When an Au_{Ga} center in β-gallia [C2/m, monoclinic] (Ga(oct) site, charge state 0, [defect] = 1 × 10²⁰ cm⁻³) is calculated with PBEsol (partly with r2SCAN force constants) + T-matrix and Boltzmann transport (remark: the same calculation in r2SCAN missed its lab check), the mean phonon-defect scattering rate from the mass change alone (1.5 THz) is 2.8 ns⁻¹, the mean phonon-defect scattering rate from the mass change alone (2 THz) is 18 ns⁻¹, the mean phonon-defect scattering rate from the mass change alone (3 THz) is 83 ns⁻¹, the mean phonon-defect scattering rate from the mass change alone (4 THz) is 48 ns⁻¹ and the mean phonon-defect scattering rate from the mass change alone (6 THz) is 23 ns⁻¹. When interstitial oxygen in amorphous indium zinc oxide (In:Zn = 1:2) (Fermi energy at E_C, chemical potential set by ½O2) is calculated with r2SCAN meta-GGA (remark: a learned potential made the glass; not checked against measurements, and a related check on crystals missed), the standard deviation over sites of the formation energy (charge -2) is 0.35 eV. We ran r2SCAN on r2SCAN+rVV10 geometries on a C atom (in C4H12NSi; bonded to 3 H and C; one of 2 alike) of the adsorbed product of the step Si-H* + SiH2(NEt2)2 → Si-SiH2(NEt2)* + HNEt2 on (100)-oriented Si0.5Ge0.5 in the 2×1 dimer reconstruction with one chemisorbed H at every dimer atom (adsorbed at an areal density of 0.82/nm²) (remark: one random arrangement of the alloy; the product may have lower forms) and found that its Bader charge of C (ground state) is -0.01 e, its Bader charge of C (with the core hole, counting its charge) is -1.10 e and its adsorbate's gain of Bader electrons with the core hole (which overstates the charge transfer) is 0.32. We ran r2SCAN on HSE06 geometries on a Mo_{i} center in hexagonal gallium(III) nitride (charge +3, spin 3/2, about Cs symmetry, nucleus: Ga with 4 N at 1.82 to 2.21 Å, 1 Mo at 2.48 Å and 1 Ga at 2.62 Å, 2.48 Å from the atom with the most spin) and found that its quadrupole coupling eQVzz/h of ⁶⁹Ga is -59.9 MHz and its net spin on the atom (in its Voronoi cell) is 0.044 electrons. When an O vacancy with added Cl near the interface of amorphous Al2O3 on amorphous SiO2 (1.2 Å into the amorphous Al2O3 from interface 1) is calculated with r2SCAN meta-GGA (remark: one site in one model; a nearby site is lower; a lower state of another sort isn't counted; includes a wider rearrangement of the stack; a lower structure may be missing; not checked against measurements), the passivation reaction energy (negative if exothermic) exchanging atoms with Cl2 molecules (Fermi level at mid-gap of amorphous Al2O3) is -2.12 eV and the passivation reaction energy (negative if exothermic) from HCl, releasing 1/2 H2 (Fermi level at mid-gap of amorphous Al2O3) is -1.15 eV. When the transition state of the first step in aqueous-phase Sc-N cleavage of the ScN model compound ScF2(H2O)-NHSc(OH)2(H2O) by HF plus H3O⁺ (3 further explicit waters, etchant at 1 mol/L, its parts already together, a path on which the metal first binds the new group; at this point: Sc-F forms) is calculated with B3LYP-D4/C-PCM, the Sc-N distance (bond to the leaving group) is 2.166 Å, the magnitude of the imaginary frequency is 115 cm-1, the Sc-F distance (forming bond) is 2.971 Å and the angle between the forming bond and the bond to the leaving group is 92 degrees. When (0001)-oriented wurtzite Al0.67Sc0.33N between shorted (110)-oriented palladium electrodes (8 cation layers thick, ordered alloy with zigzag minority-cation chains, fcc Pd strained to match the film, abrupt interfaces, single domain, layers numbered from the interface the polarization points away from) is calculated with r2SCAN+rVV10 (remark: not checked against measurements; the electrode is strained by up to 5.6%; an electrode reconstructed), the out-of-plane polar cation-anion offset in cation plane 7 is 0.47 Å and the out-of-plane polar cation-anion offset in cation plane 8 is 0.54 Å. When the conversion of aqueous [Cu(H2O)6]²⁺ to [Cu(C5HF6O2)(H2O)4]⁺ with uptake of one C5HF6O2⁻ and loss of 2 H2O (ligand, in any protonation state: hexafluoroacetylacetonate) is calculated with PBE0-D3(BJ)/SMD//B3LYP-D4 with 12 explicit outer waters (remark: the same calculation in ωB97M-V/SMD missed its lab check; the method's mean absolute error on like measurements is 3.3 log units), the log10 of the binding constant at 25 °C is 7.7. When a surface O atom (bonded to 2 Zr, and to Hf of the adsorbate; 0.7 Å below the adsorbate-free surface's top heavy atom) beside the adsorbed product of the step O-Hf(C5H5)(NMe2)2* + H2O → O-Hf(C5H5)(NMe2)(OH)* + HNMe2 (earlier: HfCp(NMe2)3 binds at O-H and loses NMe2 as HNMe2) on hydroxylated monoclinic ZrO2(001), with 7.5 bridging OH per nm² (coverage 0.93 per nm²) is calculated with PBEsol ΔSCF on r2SCAN+rVV10 geometries (remark: its lab check passed, but had no case like this; the product may have lower forms), the core-level O 1s binding energy (from the vacuum level of the adsorbate-free surface, calibrated to one measured line) is 534.77 eV and the core-level O 1s binding-energy shift (relative to the substrate's own line) is -0.36 eV. When the etch step Cl(g) → Cl (on the site's own Si), with the surface's Ge-Si parted (the first reaction of Cl• near the Si-Si back bond of (*Ge)(*Si)SiCl2; once the site has reacted with 1 Cl2; Ge in place of one of the site's Si neighbours) on dimerized Si(100)-(2×1) with one terminal Si-Cl bond per dimer atom (supercell cross-section 1.18 nm²) is calculated with r2SCAN+rVV10 (remark: includes the strain of a crowded layer), the length of the new Si-Cl bond in the product is 2.05 Å. When the (Si_{Ge} + S_{Ge}) complex in germanium-I (at the measured lattice, charge +1, spin 1/2, about Cs symmetry, nucleus: Ge with 4 Ge at 2.44 to 2.45 Å, 3.92 Å from the atom with the most spin) is calculated with HSE06 hybrid DFT (remark: the isotropic part lacks core polarization), the isotropic ⁷³Ge hyperfine coupling a is -18.6 MHz and the axial ⁷³Ge hyperfine coupling b (A∥ = a + 2b) is -1.62 MHz. When the dissociation of adsorbed CH3OH into adsorbed CH3O and H on CO-precovered Mo(110) (7.1 CO per nm²) (cell cross-section 1.12 nm^2) is calculated with optB88-vdW//rev-vdW-DF2 (remark: the same calculation in rev-vdW-DF2 missed its lab check on clean surfaces' barriers; the barrier may be too high, as the path starts above the reactants' lowest state), the activation barrier from the adsorbed reactant is 0.56 eV, the reverse activation barrier from the separately adsorbed products is 1.64 eV and the energy of the transition state less that on the clean surface, both relative to the gas is -0.15 eV. We ran r2SCAN + a Boltzmann size-effect model on YCoGe2 [Cmcm] ((001) top surface, current in that plane and perpendicular to [100], single crystal with fully diffuse surfaces) (remark: not checked against measurements; its bulk resistivity comes from a calculation that missed its lab check) and found that its square-wire resistivity at 295 K (5 nm wide) is 164 μΩ cm, its square-wire resistivity at 295 K (10 nm wide) is 108 μΩ cm and its square-wire resistivity at 295 K (20 nm wide) is 80.7 μΩ cm. We ran DFT (PBEsol) on the band of the O-H stretch of hydrogen-bonded OH bonded to two Hf (one mode per cell) at the reacting site before the step O-HfCl3* + H2O → O-HfCl2(OH)* + HCl (earlier: HfCl4 binds at O-H and loses Cl as HCl) on a-HfO2 surface at a coverage of 6.7 OH/nm² (supercell cross-section 1.2 nm²) (remark: one small patch, and a learned potential made the glass) and found that its mean length of the stretching bonds is 1.057 Å. When outward B migration at ferromagnetic Ni(111) (2.1 B atoms/nm², from the most stable subsurface site within 2.15 Å of the surface to the most stable surface site) is calculated with BEEF-vdW + harmonic transition-state theory on rescaled rev-vdW-DF2 geometries and vibrations (remark: not checked against measurements), the log10 of the rate constant in s⁻¹ (200 °C) is -2.3, the log10 of the rate constant in s⁻¹ (300 °C) is 0.5 and the log10 of the rate constant in s⁻¹ (400 °C) is 2.4. When the H interstitial near the interfaces of a Hf0.5Zr0.5O2/SiO2/Si(001) gate stack (at 0.7 Å from interface 2 into a-SiO2 (first a-SiO2/Hf0.5Zr0.5O2 interface), q = +1: bonded to 1 O, q = -1: bonded to 1 Si) is calculated with TASK (remark: one site in one model; shallow levels aren't counted; includes a wider rearrangement of the stack; its depth differs with its charge), the stable charge across the gap of Si is -1 e. When the band of the Si-O stretch of O bonded to Hf and Si (mixed with the Hf-O stretch of O bonded to Hf and Si; one mode per cell) at the reacting site before the step Hf-O-H* + Hf(NMe2)4 → Hf-O-Hf(NMe2)3* + HNMe2 (earlier: HfCl4 binds at O-H and loses Cl as HCl, then H2O replaces the grafted group's Cl with OH, releasing HCl (three times)) on (101) surface of α-cristobalite SiO2 with 4.9 Q³ silanols/nm² (supercell cross-section 1.6 nm²) is calculated with DFT (PBEsol), the mean length of the stretching bonds is 1.619 Å. We ran r2SCAN molecular dynamics on the Al PKA in aluminium arsenide [F-43m, cubic] (single 24.8 eV recoil event, 4 As nearest neighbours, 144-atom supercell at 0 K, initial velocity ~3° from [100] and 53° from the vector to one of those neighbours, aimed to miss the As atom 4.3 Å ahead by 1.8 Å) and found that its distance of the struck atom from its site (at 405.93 fs) is 4.48 Å, its distance of the struck atom from its site (at 610.46 fs) is 5.68 Å and its distance of the struck atom from its site (at 912.38 fs) is 5.44 Å. We ran r2SCAN+rVV10 on the reaction La-O + CH3OH → La-OCH3 + H-O of one molecule with one La-O bond in non-crystalline La2Si2O7 (transition state, typical 2.64 Å bond, attacked La [8 O], leaving O [1 Si, 3 La, 94°, 98° and 113° to the bond]) (remark: a learned potential made the glass; other bonds change too) and found that its imaginary wavenumber with the rest of the glass held still is 482 cm-1, its distance from the attacked La to the leaving O is 3.06 Å, its distance from the attacked La to the molecule's O is 2.59 Å, its distance from the molecule's O to the transferred H is 2.13 Å and its distance from the leaving O to the transferred H is 0.97 Å. We ran ωB97X-D3(BJ) on gaseous YH(OiPr)2 (name: hydridodiisopropoxoyttrium) and found that its zero-point energy is 5.454 eV. When an O atom (bonded to 1 In and 2 Ga; 3.03 Å from the defect) at an O vacancy holding two H (charge 0; as two H on metals; the missing O was bonded to 2 In, 1 Ga and 1 Zn; nearest metals Zn at 1.7 Å, Ga at 2.0 Å, In at 2.8 Å, In at 2.8 Å and In at 3.2 Å) in amorphous phase of In-Ga-Zn-O with 3:2:1 cation stoichiometry is calculated with r2SCAN meta-GGA (remark: such values missed their lab check; a learned potential made the glass; includes a lasting rearrangement of the glass), the quadrupole coupling C_Q of ¹⁷O is 6.29 MHz and the field-gradient asymmetry η is 0.43. When the surface reaction SiH3N(CH3)2* → SiH2N(CH3)2* + H* on the silicon-terminated (111) face of C54-phase TiSi2 at an initial CH3 coverage of 8.8 per nm² (cell cross-section 1.36 nm^2) is calculated with harmonic transition-state theory on r2SCAN+rVV10//rev-vdW-DF2 (remark: the same calculation in rev-vdW-DF2 missed its lab check on clean surfaces' barriers; the surface itself rearranges; an adsorbed state may be short-lived; it may split as it lands; the barrier may be far too high, as the path may not begin at the reactant's lowest pose; the layer rearranges into a higher form than its reference, and a lower one may exist; may include a further rebuilding of the surface; may be too fast, as any rise to the separated fragments isn't counted), the log10 of the forward rate constant in s⁻¹ (200 °C) is 0.9, the log10 of the forward rate constant in s⁻¹ (300 °C) is 2.6 and the log10 of the forward rate constant in s⁻¹ (400 °C) is 3.9. When a complex of one oxygen vacancy and 2 fluorine atoms near the interface of Si4O5N2 on Si(001) (0.6 Å into the a-Si4O5N2 from interface 1) is calculated with HSE06 hybrid DFT (remark: one site in one model; its depth differs with its charge), the net spin moment (charge state 0) is 0.00 μB. We ran LAK on r2SCAN geometries on an In atom (bonded to 6 O; 3.94 Å from the defect) at interstitial H (charge -1; as H on metal; nearest metals Zn at 1.6 Å, In at 2.3 Å, In at 2.6 Å, Zn at 3.7 Å and Ga at 3.7 Å) in amorphous phase of In-Ga-Zn-O with 3:1:1 cation stoichiometry (remark: such values missed their lab check, which had only other elements; a learned potential made the glass; usually not the lowest form at this charge; includes a lasting rearrangement of the glass) and found that its quadrupole coupling C_Q of ¹¹⁵In is -110 MHz. When Ru(CO)5 adsorbed on Ru(0001) precovered with 10.1 O per nm² (1.59 nm² cell) is calculated with optB88-vdW//rev-vdW-DF2 (remark: the same calculation in rev-vdW-DF2 missed its lab check on clean surfaces; an adsorbed state may be short-lived), the adsorption energy (negative if bound) is -2.18 eV. When the (v_{O} + Si_{Hf}) complex in hafnium orthosilicate [I41/amd, tetragonal] (charge -1, spin 1/2, about C1 symmetry, nucleus: O with 2 Si at 1.66 to 1.74 Å and 1 Hf at 2.30 Å, 1.74 Å from the atom with the most spin) is calculated with HSE06 hybrid DFT, the net p spin on the atom (in its PAW sphere) is 0.031 electrons. When a Zn atom (bonded to 4 O; 3.56 Å from the defect) at an O vacancy holding two H (charge 0; as two H on metals; the missing O was bonded to 2 Ga and 1 Zn; nearest metals Ga at 1.7 Å, Ga at 1.9 Å, Zn at 2.0 Å, Zn at 3.0 Å and Ga at 3.1 Å) in amorphous gallium-zinc oxide (2:1 Ga:Zn) is calculated with r2SCAN meta-GGA (remark: not checked against measurements; a learned potential made the glass; with the core hole its sign may differ), the initial-state Zn 1s binding-energy shift (relative to its element's mean in the defect-free film) is 0.14 eV and the initial-state Zn 1s binding-energy shift (relative to the same atom without the defect) is 0.06 eV. We ran RPBE on rescaled r2SCAN geometries on O hopping between interstitial positions in Ta5N6 [P63/mcm, hexagonal] (remark: not checked against measurements; the real crystal is probably full of vacancies, unlike this ideal one; a lower path may have been missed) and found that its migration barrier for diffusion along [001] (without zero-point energy) is 1.70 eV and its migration barrier for diffusion along [001] (with zero-point energy from r2SCAN) is 1.66 eV. We ran LC-ωPBE-D3(BJ)/SMD//B3LYP-D4 on SiF2(NHSiH3)2 + H2O2 → SiH3(NH2) + SiF2(OOH)(NHSiH3) (in water) (in pure water, 1 M undissociated molecules, continuum solvation only) (remark: checked against only a few measurements) and found that its Gibbs energy of reaction at 25 °C is 8.5 kJ/mol. We ran DD-PBE0 + transition-state theory with r2SCAN prefactors on O interstitial in 1:4:1 (In:Ga:Zn) amorphous In-Ga-Zn oxide (mean across sites) (remark: a learned potential made the glass; not checked against measurements; it may sooner change its charge at most sites; a lower hop is often missed) and found that its log10 of the lowest-barrier hop's rate per second (charge 0, the O-O bond passes to another pair of O, at 100 °C) is -7.1, its log10 of the lowest-barrier hop's rate per second (charge 0, the O-O bond passes to another pair of O, at 250 °C) is -1.3 and its log10 of the lowest-barrier hop's rate per second (charge 0, the O-O bond passes to another pair of O, at 400 °C) is 1.9. We ran r2SCAN+rVV10 on Zr_1 on Al(111) (remark: this method missed its lab check on metal adatoms) and found that its adsorption energy from the free atom (negative if bound) is -3.976 eV. We ran r2SCAN meta-GGA on the (F_{O} + Al_{Si}) complex in zircon-type ZrSiO4 (ground-state structure at each charge state q) (remark: not checked against measurements) and found that its lowest principal value of the elastic dipole (positive if it expands the crystal) (charge 0) is 2.1 eV, its middle principal value of the elastic dipole (positive if it expands the crystal) (charge 0) is 6.1 eV and its highest principal value of the elastic dipole (positive if it expands the crystal) (charge 0) is 11.4 eV.